WC predicts that Zr$_{2}$Rh$_{3}$Si [R$\bar{3}$m] has a DOS within ~0.4 eV of E$_{F}$ of 0.730 states/eV per atom.